Calculated properties

HSE run on In₅Tb₃S₁₂ (space group P2₁/m, No. 11) finished: crystallographic density D_x = 5.29 g/cm³, formation energy ΔE_cp relative to the most competing phases = 11 meV atom⁻¹; vs lab value: density = 5.4 g/cm³ (monoclinic)